{"formula": "monoclinic HoMoO₄Cl", "sg": "#12", "xc": "r2SCAN+rVV10", "elastic shear modulus [GPa]": 22, "tensile modulus [GPa]": 62}
{"formula": "tetragonal Zr₄RuTe₄", "sg": "#87", "xc": "r²SCAN", "elastic shear modulus [GPa]": 28, "tensile modulus [GPa]": 73}
{"formula": "tetragonal Sc₄Mg₃", "sg": "#139", "xc": "PBEsol", "elastic shear modulus [GPa]": 28, "tensile modulus [GPa]": 70}
{"formula": "Dy2Cu3Ga", "sg": "Cm", "xc": "r²SCAN", "elastic shear modulus [GPa]": 27, "tensile modulus [GPa]": 73}
{"formula": "orthorhombic MgGaAlO₄", "sg": "#74", "xc": "r²SCAN", "elastic shear modulus [GPa]": 115, "tensile modulus [GPa]": 291}
{"formula": "Sc3TlB", "sg": "Pm-3m", "xc": "PBEsol", "elastic shear modulus [GPa]": 58, "tensile modulus [GPa]": 141}
{"formula": "monoclinic RuSi₂", "sg": "#12", "xc": "r²SCAN", "elastic shear modulus [GPa]": 129, "tensile modulus [GPa]": 317}
{"formula": "orthorhombic Ba₃PdZn₂", "sg": "#62", "xc": "r²SCAN", "elastic shear modulus [GPa]": 5, "tensile modulus [GPa]": 15}